First-principles data

| compound | space group | method | result |
|---|---|---|---|
| tetragonal Sr-Au-In compound SrAu4In4 | P4/nbm | r2SCAN | ΔEf -0.4 eV per atom |
| KH2PO3S | Cm | r²SCAN0 | calculated minimum direct energy gap 7.15 eV; theoretical density 2.22 g/cm³; formation energy with respect to competing phases -19 meV atom⁻¹ |